LaIrO4(001) (space group P21/c), 11.1 Å film
functional: r2SCAN+rVV10
density of states within about 0.2 eV of the Fermi level: 0.531 states/eV per atom

FeCo2B, thin (010)-oriented layer, about 10 Å thick
functional: HSE06
density of states within about 0.2 eV of the Fermi level: 0.189 states/eV per atom
spin polarisation near the Fermi level: 17.54 %
largest spin moment on one atom: 3.105 μB

ScGeO(100) (space group P4/nmm), 9.2 Å film
functional: r²SCAN
density of states within about 0.2 eV of the Fermi level: 0.145 states/eV per atom

Ni3AgSn3 (space group Cm), (010) surface, 6.1 Å film
functional: HSE06
density of states within about 0.2 eV of the Fermi level: 0.370 states/eV per atom

LaPdGa (space group P-62m)
functional: r²SCAN
density of states within about 0.2 eV of the Fermi level: 0.634 states/eV per atom

Ti4CoZn3(110) (space group P4/mmm), 6.4 Å film
functional: HSE06
density of states within about 0.2 eV of the Fermi level: 0.381 states/eV per atom
spin polarisation near the Fermi level: -44.81 %
largest spin moment on one atom: 1.895 μB

Ni3CuAl2 (space group P4/mmm)
functional: vdW-DF-cx
density of states within about 0.2 eV of the Fermi level: 0.505 states/eV per atom

MoRu3Si2, thin (110)-oriented layer, about 8 Å thick (on the ordered crystal's own axes)
functional: rev-vdW-DF2
density of states within about 0.2 eV of the Fermi level: 0.557 states/eV per atom

BaAg, thin (010)-oriented layer, about 10 Å thick, with Cu for the outermost Ag
functional: optB88-vdW
density of states within about 0.2 eV of the Fermi level: 0.662 states/eV per atom

YScAuAg, thin (110)-oriented layer, about 10 Å thick, with Zn for the outermost Ag
functional: LDA
density of states within about 0.2 eV of the Fermi level: 1.000 states/eV per atom

La2ScZn(110) (space group P4mm), 7.5 Å film
functional: r²SCAN
density of states within about 0.2 eV of the Fermi level: 1.159 states/eV per atom

Ti2Ta4Nb(010) (space group P-1), 18.3 Å film
functional: HSE06
density of states within about 0.2 eV of the Fermi level: 0.972 states/eV per atom